{"compound": "triclinic CrSr2N3", "space_group": "P-1", "system": "under 6 GPa pressure", "method": "MS2", "remark": "doubtful", "directional harmonic mean hole mass ⟨1/mh*⟩⁻¹ [m0]": 2.749}
{"compound": "monoclinic CoFe2Mn", "space_group": "P2/m", "system": "(001) in-plane biaxial strain of -1%", "method": "MEAM (force field)", "E(ε) − E(0) [meV/atom]": 2.320, "half-trace of the in-plane stress tensor (compression negative) [GPa]": -3.228}